* Ti2InAlC in P4/mmm, tetragonal, with the lattice vectors of Sc2InAlC: HSE06 density of states N(E) averaged over approximately EF ± 0.2 eV 0.663 states/eV per atom
* Mg2Cd2STe3 in Cm: optB88-vdW effective mass of electrons 0.14 m_0